CsFe2As2 [I4/mmm] / r²SCAN+SOC / DOS within ~0.2 eV of E_F 0.585 states/eV per atom / maximum spin magnetic moment on a single atom 1.415 Bohr magnetons / maximum absolute m_orb over all atomic sites 0.039 Bohr magnetons
NiAs-type cobalt monoarsenide / LDA (VWN) / DOS within ~0.2 eV of E_F 0.634 states/eV per atom / Fermi-surface average of v_F 4.810 10⁵ m/s
titanium(IV) selenide [R-3m], at 8 GPa / r²SCAN+D3(BJ) / DOS within ~0.2 eV of E_F 0.291 states/eV per atom / Fermi-surface average of v_F 4.860 10⁵ m/s
TaTiRu2 [Pmma], biaxial ε_∥ = +1.5%, (010) plane / DFT-r2SCAN / DOS within ~0.2 eV of E_F 0.586 states/eV per atom / energy relative to the unstrained structure 7.482 meV atom⁻¹ / average of the two in-plane principal stresses (tension taken as positive) 5.406 GPa
RuNiSi [P4/nmm], same cell size and shape as PtNiSi / WC / DOS within ~0.2 eV of E_F 1.110 states/eV per atom / electron spin polarization in an energy window around E_F -20.97 % / maximum spin magnetic moment on a single atom 0.690 Bohr magnetons
Sc4RuFe [I422], at 4 GPa / DFT-r2SCAN / DOS within ~0.2 eV of E_F 0.763 states/eV per atom / Voigt–Reuss–Hill shear modulus 30.03 GPa / modulus of elasticity (Hill average) 82.60 GPa / stiffness matrix element C11 164.1 GPa / stiffness matrix element C12 98.02 GPa / stiffness matrix element C13 69.15 GPa
Ta2Cr3Cu [R-3m] / DFT-r2SCAN / DOS within ~0.2 eV of E_F 0.920 states/eV per atom
Cd4Sb2S [I4/mmm] / DFT-r2SCAN / DOS within ~0.2 eV of E_F 0.335 states/eV per atom